According to HSE06 hybrid DFT, a (100) thin film of Ti₂ZnAl₃ (approximately 8 Å thick, indexed in the unit cell of the ordered structure) has a theoretical bandgap of 0.0 eV.